r²SCAN run on gallium phosphide (space group F-43m), vacancy-assisted diffusion of substitutional As on P sites, zinc-blende, 1- charge state finished: migration barrier for 3D diffusion = 2.56 eV, energy of the highest saddle point for an impurity jump = 2.37 eV
HSE run on indium phosphide, diffusion of interstitial vanadium, zinc-blende, 2+ charge state, unpaired electrons: 3 finished: activation energy for 3D migration = 0.95 eV
RPA+ on HSE06's orbitals run on yttrium fluoride, diffusion of interstitial Cu, orthorhombic, 1+ charge state (remark: this method missed its lab check) finished: Em along [0 1 0] = 0.74 eV
HSE06 on a learned potential's paths run on CaNi2Fe(PO4)3 (space group Imma), diffusion of interstitial Ca, ion charge: 2, path: the easiest finished: migration energy = 0.26 eV
r²SCAN run on Au (space group Fm-3m), F migration by the interstitial mechanism, fcc finished: migration barrier for 3D diffusion = 0.38 eV
HSE06 on a learned potential's paths run on SnGeTe2 (space group Pm), vacancy-mediated Sn self-diffusion, ion charge: 2, path: the easiest finished: migration energy = 1.60 eV
HSE run on lanthana (space group P-3m1), diffusion of interstitial Ta, hexagonal, 5+ charge state finished: migration barrier within the (0 0 1) plane = 1.81 eV
r2SCAN on a learned potential's paths run on ZrTi7N8 (space group Fm-3m), vacancy-mediated N self-diffusion, path: the easiest finished: migration energy = 3.09 eV
r²SCAN run on GeO2, F migration by the interstitial mechanism, α-quartz, charge +1 (remark: this method missed its lab check) finished: Em along [0 0 1] = 0.99 eV
r²SCAN run on LAO (space group R-3c), diffusion of interstitial In, rhombohedral, 3+ charge state (remark: The lowest form distorts the whole of the smaller supercell, so paths through it had only the larger one's lighter search) finished: migration barrier for 3D diffusion = 1.32 eV
HSE run on Si (space group Fd-3m), Sn migration by the interstitial mechanism, diamond-cubic, charge +2 finished: migration barrier for 3D diffusion = 1.37 eV
r2SCAN+rVV10 on a learned potential's paths run on CdZnSe2 (space group R3m), vacancy-mediated Zn self-diffusion, ion charge: 2, path: the easiest finished: migration energy = 1.02 eV